Crystal; Symmetry; System; Method; Remark; Result; experimental value
hexagonal Al2C; P63/mmc, hexagonal; -; MS-B86bl; -; density of states within about 0.2 eV of the Fermi energy 0.055 states/eV per atom; -
(100) monoclinic PtPd6Au2 surface; C2/m, monoclinic; 4.2 Å thick layer; GGA-PBEsol; -; density of states within about 0.2 eV of the Fermi energy 2.192 states/eV per atom; -
LaPtInGa2; P4/nmm; (100) surface, 8.8 Å film; optB88-vdW; -; density of states within about 0.2 eV of the Fermi energy 0.598 states/eV per atom; -
WCo2Ni; I-4m2; (100) surface, 3.5 Å film; HSE12s; -; "density of states within about 0.2 eV of the Fermi energy 0.331 states/eV per atom; DOS spin polarization near E_F -2.87 %; largest atomic spin magnetic moment 2.039 μ_B"; -
Mg4PdAu2; -; (0001) film, ~15 Å thick, indexed on the ordered crystal's axes; rMS-RPBEl; -; density of states within about 0.2 eV of the Fermi energy 0.354 states/eV per atom; -
tetragonal Ga2SbS4; I4/m, tetragonal; -; AM05; -; density of states within about 0.2 eV of the Fermi energy 0.640 states/eV per atom; -
Mg6Y2Zr; P6/mmm; (10-10) surface, 7.7 Å film; WC; -; density of states within about 0.2 eV of the Fermi energy 1.230 states/eV per atom; -
(110) tetragonal Nb5Mn4Ru surface; P4/mmm, tetragonal; 6.5 Å thick layer; GGA-PBEsol; -; "density of states within about 0.2 eV of the Fermi energy 0.966 states/eV per atom; DOS spin polarization near E_F -36.02 %; largest atomic spin magnetic moment 1.792 μ_B"; -
(110) cubic TiMnFeCo surface; F-43m, cubic; 6.1 Å thick layer; vdW-DF-C09; doubtful; "density of states within about 0.2 eV of the Fermi energy 1.143 states/eV per atom; DOS spin polarization near E_F -30.51 %; largest atomic spin magnetic moment 3.223 μ_B"; -
La4Y4Sc; I4/mmm; -; vdW-DF3-opt1; -; density of states within about 0.2 eV of the Fermi energy 1.765 states/eV per atom; -
ZrTiAs2; P-3m1; (11-20) surface, 9.2 Å film; GGA-PBEsol; -; density of states within about 0.2 eV of the Fermi energy 0.673 states/eV per atom; -
monoclinic Ti4Mo3; Cm, monoclinic; -; optPBE-vdW; -; density of states within about 0.2 eV of the Fermi energy 1.182 states/eV per atom; -
Ti2CoCu; Fm-3m; (110) surface, 8.4 Å film; vdW-DF3-opt2; -; density of states within about 0.2 eV of the Fermi energy 1.028 states/eV per atom; -
Hf3Mn2Ir; P4/mmm; -; GGA-PBEsol; -; "density of states within about 0.2 eV of the Fermi energy 0.728 states/eV per atom; DOS spin polarization near E_F -39.70 %; largest atomic spin magnetic moment 0.380 μ_B"; -
NaFeH3; P63/mmc; -; TASK; -; "density of states within about 0.2 eV of the Fermi energy 0.263 states/eV per atom; DOS spin polarization near E_F -63.45 %; largest atomic spin magnetic moment 2.364 μ_B"; -
cubic UNi2In; Fm-3m, cubic; -; HSE; -; "density of states within about 0.2 eV of the Fermi energy 0.963 states/eV per atom; average v_F 2.343 10⁵ m/s"; -
(0001) trigonal RhCu2 surface; P-3m1, trigonal; 18.8 Å thick layer; SCAN; -; density of states within about 0.2 eV of the Fermi energy 0.853 states/eV per atom; -
CoNi; Pnma; -; r²SCAN+rVV10; -; "density of states within about 0.2 eV of the Fermi energy 0.672 states/eV per atom; DOS spin polarization near E_F -60.82 %; largest atomic spin magnetic moment 1.992 μ_B"; CoNi (Fm-3m): ordered moment = 1.8 μB (for Co, neutron diffraction)
(010) double perovskite Y2CoMnO6 surface; -; 8.3 Å thick layer; HSE; -; "density of states within about 0.2 eV of the Fermi energy 0.099 states/eV per atom; DOS spin polarization near E_F 100 %; largest atomic spin magnetic moment 3.308 μ_B"; -
RuPtNi2Al2; P4mm; (110) surface, 7.9 Å film; DFT-LDA; -; density of states within about 0.2 eV of the Fermi energy 0.763 states/eV per atom; -
(100) tetragonal MgZn2Al2 surface; I4/mmm, tetragonal; 7.7 Å thick layer; TM; doubtful; density of states within about 0.2 eV of the Fermi energy 0.415 states/eV per atom; -
TaNiB; Cmcm; -; HSE12s; -; density of states within about 0.2 eV of the Fermi energy 0.228 states/eV per atom; -
tetragonal BaPt2As; I-42d, tetragonal; -; rev-vdW-DF2; -; density of states within about 0.2 eV of the Fermi energy 0.330 states/eV per atom; -
(001) orthorhombic YbPtGe surface; Pnma, orthorhombic; 7.4 Å thick layer; HSE; -; density of states within about 0.2 eV of the Fermi energy 0.627 states/eV per atom; -
monoclinic NbFeSe2; P21/c, monoclinic; sheet, 2L; DFT-LDA; -; "density of states within about 0.2 eV of the Fermi energy 0.534 states/eV per atom; DOS spin polarization near E_F -7.97 %; largest atomic spin magnetic moment 1.905 μ_B"; -
(100) monoclinic Ag2In3 surface; C2/m, monoclinic; 4.5 Å thick layer; r²SCAN; doubtful; density of states within about 0.2 eV of the Fermi energy 0.396 states/eV per atom; -
Nb8Pd; -; (001) film, approximately 14 Å thick, {110} in cubic notation, with zirconium replacing the outermost niobium; HISS+SOC; -; density of states within about 0.2 eV of the Fermi energy 1.105 states/eV per atom; -
V6Au; -; (10-10) film, approximately 10 Å thick, {541} in cubic notation, with niobium replacing the outermost vanadium; HSE; -; density of states within about 0.2 eV of the Fermi energy 0.667 states/eV per atom; -
(110) full-Heusler TiNi2Sn surface; -; 8.5 Å thick layer; r²SCAN; doubtful; density of states within about 0.2 eV of the Fermi energy 0.808 states/eV per atom; -
monoclinic LaYFe2CGe2; Cm, monoclinic; -; HSEsol; -; density of states within about 0.2 eV of the Fermi energy 0.324 states/eV per atom; -
(110) tetragonal TiNi2Cu surface; P4/mmm, tetragonal; 10.7 Å thick layer; DFT-LDA; -; density of states within about 0.2 eV of the Fermi energy 0.483 states/eV per atom; -
(100) tetragonal La2Rh2Au surface; P4/mbm, tetragonal; 3.7 Å thick layer; r²SCAN; -; density of states within about 0.2 eV of the Fermi energy 0.651 states/eV per atom; -